Relaxed structures from a DFT study of Mn on Ga's site at the Ga core of the Lomer edge dislocation in GaAs (F-43m)

They can include metastable forms and reference structures, such as a clean host or a free molecule. Learned potentials proposed many of the starting structures, and made any amorphous part.

The defect in the dipole's cell (As280Ga279Mn, charge +1, net moment 3 μB), relaxed in r2SCAN:
560
Lattice="19.9079 -20.1493 -2.0116 19.9108 20.1493 1.9971 0 0 16.0337" pbc="T T T"
Ga 19.935 -18.008 -0.009
As 22.028 -16.576 -0.011
As 18.064 -16.51 -0.009
Ga 20.444 -12.253 -0.01
Ga 24.441 -12.302 -0.011
Ga 16.548 -12.137 -0.008
Ga 12.634 -11.972 -0.006
As 26.519 -10.901 -0.011
As 18.536 -10.753 -0.009
As 22.461 -10.825 -0.011
As 10.618 -10.665 -0.005
As 14.64 -10.67 -0.007
Ga 8.625 -6.667 -0.003
Ga 12.604 -6.666 -0.005
Ga 16.503 -6.557 -0.007
Ga 20.376 -6.478 -0.01
Ga 24.384 -6.476 -0.011
Ga 28.471 -6.387 -0.011
Ga 32.58 -6.386 -0.012
As 10.613 -5.356 0.001
As 6.721 -5.216 -0.001
As 14.507 -5.212 -0.005
As 18.363 -5.034 -0.008
As 22.325 -5.03 -0.009
As 26.361 -4.98 -0.011
As 34.688 -4.979 -0.013
As 30.524 -4.861 -0.012
Ga 9.381 -1.207 0.016
Ga 11.826 -1.208 0.004
Ga 5.52 -0.835 -0.019
Ga 15.679 -0.81 -0.006
Ga 1.517 -0.748 -0.003
Ga 19.7 -0.741 -0.008
Ga 23.736 -0.7 -0.01
Ga 37.309 -0.701 -0.015
Ga 27.824 -0.622 -0.011
Ga 33.225 -0.622 -0.013
As 19.536 -19.406 1.996
Ga 22.258 -15.152 1.991
Ga 18.29 -15.096 1.995
As 24.359 -13.767 1.985
As 20.33 -13.677 1.993
As 16.477 -13.514 1.997
Ga 18.536 -9.359 1.995
Ga 22.463 -9.376 1.992
Ga 26.506 -9.407 1.991
Ga 10.617 -9.324 1.999
Ga 14.632 -9.325 1.997
As 8.607 -8.009 2.001
As 12.626 -8.007 1.999
As 16.583 -7.926 1.996
As 20.479 -7.903 1.994
As 24.47 -7.937 1.993
As 28.514 -7.885 1.992
Ga 10.618 -4.022 2.002
Ga 6.824 -3.852 2.003
Ga 14.386 -3.848 1.998
Ga 18.165 -3.621 1.996
Ga 22.137 -3.598 1.995
Ga 26.226 -3.524 1.993
Ga 34.822 -3.524 1.991
Ga 30.524 -3.367 1.992
As 8.782 -2.513 2.003
As 12.434 -2.497 2.001
As 5.095 -2.212 2.002
As 16.116 -2.204 1.998
As 20.056 -2.146 1.996
As 24.065 -2.119 1.995
As 36.979 -2.119 1.99
As 28.226 -2.025 1.993
As 32.821 -2.025 1.991
Mn 8.337 1.921 1.998
Ga 13.077 1.961 2.001
Ga 4.037 2.085 2.002
Ga 17.202 2.103 1.998
Ga 21.205 2.147 1.996
Ga 25.138 2.206 1.995
Ga 35.916 2.206 1.989
Ga 28.795 2.684 1.992
Ga 32.259 2.684 1.991
As 10.737 3.116 2.003
As 6.24 3.371 1.999
As 15.037 3.473 2.001
As 19.119 3.586 1.998
As 23.08 3.64 1.996
As 26.775 3.937 1.993
As 34.28 3.938 1.99
As 30.527 4.283 1.992
Ga 8.609 7.696 2
Ga 12.646 7.718 2
Ga 16.715 7.863 1.999
Ga 20.705 7.901 1.997
Ga 24.598 8.012 1.994
Ga 28.513 8.177 1.992
As 10.62 9.231 2
As 14.638 9.265 2
As 18.692 9.335 1.999
As 22.613 9.4 1.996
As 26.507 9.479 1.994
Ga 24.635 13.592 1.994
Ga 16.758 13.677 1.999
Ga 20.763 13.671 1.997
As 18.814 15.12 1.997
As 22.773 15.111 1.996
Ga 19.94 -18.005 4
As 22.036 -16.57 3.998
As 18.067 -16.51 4
Ga 20.443 -12.253 3.998
Ga 24.443 -12.303 3.991
Ga 16.548 -12.137 4.001
Ga 12.633 -11.972 4.003
As 26.519 -10.9 3.994
As 18.536 -10.752 3.999
As 22.462 -10.826 3.993
As 10.617 -10.665 4.004
As 14.639 -10.67 4.002
Ga 8.625 -6.667 4.005
Ga 12.604 -6.664 4.003
Ga 16.504 -6.556 4
Ga 20.377 -6.478 3.998
Ga 24.384 -6.476 3.997
Ga 28.47 -6.387 3.996
Ga 32.579 -6.386 3.997
As 10.612 -5.356 4.004
As 6.72 -5.217 4.005
As 14.508 -5.212 4
As 18.364 -5.035 3.999
As 22.326 -5.03 3.999
As 26.361 -4.98 3.997
As 34.687 -4.979 3.996
As 30.524 -4.861 3.997
Ga 9.384 -1.207 3.99
Ga 11.829 -1.211 3.999
Ga 5.521 -0.834 4.022
Ga 15.682 -0.81 4.002
Ga 1.518 -0.747 4.008
Ga 19.701 -0.741 4.001
Ga 23.736 -0.7 3.999
Ga 37.31 -0.701 3.994
Ga 27.824 -0.622 3.998
Ga 33.225 -0.622 3.995
As 7.667 0.518 3.998
As 13.495 0.543 3.995
As 3.647 0.684 4.007
As 17.568 0.697 4.002
As 21.597 0.746 4.001
As 25.629 0.818 4
As 35.42 0.82 3.993
As 29.283 1.346 3.996
As 31.769 1.347 3.996
Ga 10.675 4.632 3.991
Ga 6.418 4.863 3.983
Ga 14.85 4.912 4.005
Ga 18.894 5.008 4.003
Ga 22.858 5.055 4
Ga 26.684 5.31 3.997
Ga 34.373 5.31 3.995
Ga 30.529 5.582 3.996
As 8.599 6.18 3.996
As 12.68 6.225 4.012
As 16.809 6.413 4.006
As 20.823 6.479 4.003
As 24.671 6.636 3.999
As 28.52 6.844 3.997
As 32.537 6.844 3.995
Ga 10.62 10.736 4.003
Ga 14.643 10.753 4.004
Ga 18.684 10.78 4.003
Ga 22.608 10.793 4
Ga 26.511 10.823 3.998
As 16.676 12.218 4.003
As 20.666 12.249 4.001
As 24.562 12.224 3.999
As 12.63 12.267 4.004
Ga 22.964 16.522 4
Ga 18.998 16.55 4.001
As 21.075 17.998 4
As 19.544 -19.404 6.004
Ga 18.288 -15.094 6.004
Ga 22.255 -15.146 6.002
As 20.327 -13.674 6.003
As 24.347 -13.749 6
As 16.475 -13.512 6.006
Ga 18.536 -9.359 6.003
Ga 22.463 -9.377 5.999
Ga 26.506 -9.407 5.999
Ga 10.617 -9.323 6.008
Ga 14.632 -9.324 6.006
As 8.606 -8.009 6.009
As 12.625 -8.006 6.007
As 16.583 -7.926 6.004
As 20.48 -7.904 6.001
As 24.471 -7.938 6.001
As 28.513 -7.885 6.001
Ga 10.615 -4.013 5.996
Ga 6.832 -3.85 6.004
Ga 14.39 -3.848 6.002
Ga 18.169 -3.622 6.003
Ga 22.139 -3.599 6.003
Ga 26.226 -3.525 6.002
Ga 34.822 -3.524 6
Ga 30.524 -3.367 6.001
As 8.782 -2.496 6.016
As 12.438 -2.497 6.001
As 5.091 -2.224 6.02
As 16.12 -2.206 6.004
As 20.058 -2.147 6.005
As 24.066 -2.119 6.003
As 36.98 -2.119 5.998
As 28.226 -2.025 6.002
As 32.822 -2.025 6
Ga 8.169 1.879 6.001
Ga 13.048 1.911 6.005
Ga 4.042 2.089 6.007
Ga 17.185 2.099 6.006
Ga 21.198 2.146 6.004
Ga 25.134 2.207 6.004
Ga 35.918 2.207 5.997
Ga 28.794 2.684 6.001
Ga 32.259 2.684 6
As 10.621 3.095 5.999
As 6.234 3.45 6.008
As 14.998 3.463 6.009
As 19.105 3.584 6.007
As 23.075 3.64 6.005
As 26.773 3.937 6.002
As 34.28 3.938 5.999
As 30.526 4.282 6
Ga 8.607 7.696 5.998
Ga 12.645 7.721 6.013
Ga 16.714 7.865 6.01
Ga 20.705 7.901 6.007
Ga 24.598 8.012 6.003
Ga 28.513 8.177 6.001
As 10.619 9.231 6.007
As 14.637 9.266 6.012
As 18.691 9.336 6.009
As 22.612 9.4 6.005
As 26.506 9.478 6.002
Ga 24.634 13.591 6.005
Ga 16.758 13.677 6.008
Ga 20.762 13.671 6.006
As 18.814 15.12 6.006
As 22.773 15.11 6.004
Ga 19.943 -18.005 8.008
As 22.038 -16.568 8.007
As 18.068 -16.51 8.008
Ga 20.441 -12.251 8.007
Ga 24.436 -12.293 8.006
Ga 16.546 -12.135 8.01
Ga 12.632 -11.971 8.011
As 26.515 -10.896 8.006
As 18.533 -10.751 8.008
As 22.457 -10.82 8.005
As 10.616 -10.664 8.012
As 14.637 -10.668 8.011
Ga 8.628 -6.664 8.01
Ga 12.601 -6.658 8.007
Ga 16.505 -6.556 8.007
Ga 20.379 -6.48 8.007
Ga 24.385 -6.478 8.006
Ga 28.47 -6.388 8.006
Ga 32.578 -6.386 8.005
As 10.61 -5.347 8.009
As 6.723 -5.214 8.013
As 14.509 -5.212 8.007
As 18.366 -5.036 8.007
As 22.327 -5.031 8.007
As 26.361 -4.981 8.006
As 34.687 -4.979 8.004
As 30.524 -4.861 8.005
Ga 9.403 -1.223 8.018
Ga 11.838 -1.231 8.013
Ga 5.536 -0.825 8.016
Ga 15.687 -0.818 8.009
Ga 1.526 -0.745 8.015
Ga 19.701 -0.742 8.009
Ga 23.735 -0.7 8.007
Ga 37.314 -0.7 8.002
Ga 27.824 -0.622 8.006
Ga 33.227 -0.622 8.004
As 7.736 0.52 8.024
As 13.492 0.53 8.011
As 3.663 0.692 8.015
As 17.565 0.696 8.01
As 21.595 0.746 8.009
As 25.628 0.818 8.008
As 35.423 0.82 8.002
As 29.283 1.346 8.005
As 31.77 1.347 8.004
Ga 10.619 4.621 8.006
Ga 6.406 4.901 8.011
Ga 14.833 4.907 8.011
Ga 18.887 5.008 8.011
Ga 22.854 5.055 8.009
Ga 26.682 5.31 8.006
Ga 34.372 5.31 8.003
Ga 30.528 5.582 8.004
As 8.585 6.2 8.011
As 12.653 6.206 8.011
As 16.797 6.408 8.013
As 20.817 6.477 8.011
As 24.669 6.636 8.007
As 28.519 6.843 8.006
As 32.536 6.844 8.004
Ga 10.617 10.736 8.011
Ga 14.642 10.753 8.014
Ga 18.684 10.78 8.012
Ga 22.607 10.792 8.01
Ga 26.512 10.822 8.007
As 16.676 12.218 8.013
As 20.665 12.249 8.01
As 24.561 12.221 8.008
As 12.628 12.266 8.012
Ga 22.958 16.516 8.012
Ga 18.998 16.55 8.01
As 21.076 17.999 8.009
As 19.543 -19.404 10.012
Ga 18.289 -15.094 10.012
Ga 22.255 -15.146 10.012
As 20.327 -13.674 10.011
As 24.347 -13.749 10.011
As 16.475 -13.513 10.013
Ga 18.535 -9.357 10.013
Ga 22.463 -9.376 10.012
Ga 26.505 -9.408 10.013
Ga 10.617 -9.321 10.015
Ga 14.628 -9.319 10.014
As 8.608 -8.004 10.017
As 12.621 -7.998 10.016
As 16.582 -7.924 10.013
As 20.479 -7.904 10.013
As 24.47 -7.938 10.012
As 28.513 -7.885 10.011
Ga 10.617 -4.024 10.019
Ga 6.835 -3.854 10.019
Ga 14.394 -3.855 10.014
Ga 18.17 -3.624 10.012
Ga 22.139 -3.599 10.011
Ga 26.226 -3.525 10.01
Ga 34.823 -3.524 10.008
Ga 30.524 -3.367 10.009
As 8.789 -2.512 10.019
As 12.443 -2.509 10.018
As 5.103 -2.217 10.018
As 16.12 -2.209 10.014
As 20.058 -2.147 10.013
As 24.065 -2.119 10.011
As 36.982 -2.119 10.006
As 28.226 -2.025 10.01
As 32.822 -2.025 10.008
Ga 8.185 1.915 10.017
Ga 13.051 1.908 10.016
Ga 4.047 2.094 10.019
Ga 17.183 2.098 10.014
Ga 21.197 2.146 10.013
Ga 25.133 2.206 10.012
Ga 35.919 2.207 10.006
Ga 28.794 2.684 10.009
Ga 32.259 2.684 10.008
As 10.618 3.1 10.018
As 6.237 3.461 10.016
As 14.996 3.464 10.017
As 19.103 3.584 10.016
As 23.073 3.639 10.013
As 26.772 3.937 10.01
As 34.281 3.938 10.007
As 30.526 4.282 10.008
Ga 8.603 7.705 10.018
Ga 12.634 7.708 10.017
Ga 16.709 7.861 10.016
Ga 20.702 7.9 10.015
Ga 24.597 8.012 10.012
Ga 28.512 8.177 10.01
As 10.617 9.232 10.017
As 14.629 9.259 10.016
As 18.687 9.333 10.015
As 22.611 9.399 10.013
As 26.505 9.478 10.011
Ga 24.636 13.593 10.01
Ga 16.759 13.678 10.016
Ga 20.761 13.669 10.015
As 18.815 15.121 10.014
As 22.772 15.108 10.015
Ga 19.94 -18.006 12.017
As 22.036 -16.57 12.015
As 18.067 -16.51 12.016
Ga 20.443 -12.252 12.016
Ga 24.442 -12.302 12.02
Ga 16.547 -12.136 12.017
Ga 12.633 -11.971 12.018
As 26.518 -10.9 12.018
As 18.535 -10.752 12.017
As 22.462 -10.825 12.018
As 10.618 -10.664 12.019
As 14.638 -10.668 12.017
Ga 8.628 -6.665 12.023
Ga 12.601 -6.66 12.024
Ga 16.503 -6.557 12.019
Ga 20.376 -6.479 12.016
Ga 24.384 -6.476 12.015
Ga 28.47 -6.387 12.015
Ga 32.579 -6.386 12.013
As 10.611 -5.346 12.032
As 6.724 -5.214 12.026
As 14.508 -5.212 12.022
As 18.363 -5.035 12.018
As 22.325 -5.03 12.016
As 26.361 -4.981 12.014
As 34.687 -4.979 12.012
As 30.524 -4.861 12.013
Ga 9.403 -1.223 12.019
Ga 11.837 -1.229 12.02
Ga 5.535 -0.826 12.021
Ga 15.685 -0.818 12.018
Ga 1.526 -0.746 12.024
Ga 19.7 -0.742 12.017
Ga 23.735 -0.7 12.016
Ga 37.313 -0.7 12.01
Ga 27.823 -0.622 12.014
Ga 33.227 -0.622 12.012
As 7.734 0.519 12.009
As 13.491 0.532 12.023
As 3.662 0.692 12.022
As 17.564 0.696 12.019
As 21.594 0.746 12.017
As 25.628 0.818 12.016
As 35.422 0.82 12.01
As 29.283 1.346 12.013
As 31.769 1.347 12.012
Ga 10.619 4.621 12.029
Ga 6.405 4.901 12.023
Ga 14.832 4.906 12.022
Ga 18.887 5.007 12.019
Ga 22.854 5.055 12.017
Ga 26.682 5.309 12.014
Ga 34.372 5.31 12.011
Ga 30.528 5.581 12.013
As 8.584 6.2 12.024
As 12.653 6.206 12.023
As 16.797 6.408 12.02
As 20.817 6.477 12.019
As 24.668 6.635 12.016
As 28.519 6.843 12.014
As 32.536 6.844 12.012
Ga 10.617 10.735 12.023
Ga 14.642 10.752 12.018
Ga 18.683 10.778 12.018
Ga 22.609 10.794 12.016
Ga 26.513 10.825 12.014
As 16.675 12.218 12.018
As 20.665 12.247 12.017
As 24.564 12.225 12.016
As 12.628 12.266 12.021
Ga 22.965 16.521 12.017
Ga 19.001 16.551 12.018
As 21.08 18 12.017
As 19.536 -19.406 14.02
Ga 22.257 -15.151 14.022
Ga 18.289 -15.095 14.02
As 24.358 -13.765 14.025
As 20.329 -13.676 14.02
As 16.476 -13.513 14.021
Ga 18.536 -9.359 14.021
Ga 22.463 -9.376 14.02
Ga 26.506 -9.407 14.021
Ga 10.617 -9.324 14.024
Ga 14.632 -9.325 14.022
As 8.607 -8.008 14.027
As 12.626 -8.007 14.025
As 16.583 -7.926 14.023
As 20.478 -7.903 14.021
As 24.47 -7.937 14.019
As 28.514 -7.886 14.019
Ga 10.618 -4.013 14.042
Ga 6.837 -3.849 14.033
Ga 14.385 -3.849 14.026
Ga 18.165 -3.622 14.021
Ga 22.137 -3.598 14.02
Ga 26.226 -3.525 14.018
Ga 34.822 -3.524 14.016
Ga 30.524 -3.367 14.017
As 8.786 -2.494 14.025
As 12.438 -2.491 14.035
As 5.093 -2.225 14.016
As 16.115 -2.205 14.025
As 20.055 -2.147 14.022
As 24.064 -2.119 14.02
As 36.98 -2.119 14.014
As 28.226 -2.025 14.018
As 32.822 -2.025 14.016
Ga 8.167 1.878 14.032
Ga 13.046 1.912 14.029
Ga 4.042 2.088 14.031
Ga 17.184 2.099 14.023
Ga 21.198 2.146 14.021
Ga 25.134 2.206 14.02
Ga 35.918 2.207 14.014
Ga 28.794 2.684 14.018
Ga 32.259 2.684 14.017
As 10.621 3.095 14.036
As 6.234 3.45 14.025
As 14.998 3.463 14.026
As 19.105 3.583 14.024
As 23.074 3.639 14.022
As 26.773 3.937 14.018
As 34.28 3.938 14.016
As 30.526 4.282 14.017
Ga 8.606 7.695 14.037
Ga 12.645 7.72 14.022
Ga 16.714 7.864 14.022
Ga 20.705 7.901 14.021
Ga 24.598 8.013 14.019
Ga 28.513 8.177 14.017
As 10.619 9.23 14.027
As 14.637 9.266 14.022
As 18.691 9.335 14.023
As 22.613 9.4 14.02
As 26.507 9.479 14.018
Ga 24.636 13.593 14.022
Ga 16.758 13.677 14.023
Ga 20.761 13.669 14.021
As 18.814 15.12 14.021
As 22.772 15.107 14.018
As 7.663 0.519 16.037
As 13.493 0.545 16.041
As 3.646 0.683 16.03
As 17.567 0.697 16.028
As 21.596 0.745 16.025
As 25.629 0.818 16.024
As 35.419 0.819 16.018
As 29.283 1.346 16.022
As 31.769 1.347 16.021
Ga 10.673 4.629 16.045
Ga 14.849 4.911 16.028
Ga 18.894 5.008 16.027
Ga 22.858 5.055 16.025
Ga 26.684 5.31 16.022
Ga 34.373 5.31 16.019
Ga 30.529 5.582 16.021
As 8.598 6.18 16.039
As 12.679 6.224 16.023
As 16.809 6.413 16.027
As 20.823 6.479 16.026
As 24.671 6.637 16.023
As 28.52 6.844 16.021
As 32.537 6.844 16.02
Ga 10.619 10.736 16.03
Ga 14.643 10.753 16.028
Ga 18.684 10.779 16.028
Ga 22.607 10.793 16.025
Ga 26.511 10.823 16.022
As 16.676 12.218 16.028
As 20.666 12.249 16.026
As 24.562 12.222 16.025
As 12.629 12.267 16.029
Ga 18.998 16.55 16.026
Ga 22.958 16.516 16.021
As 21.075 17.998 16.023
Ga 6.415 4.864 16.051
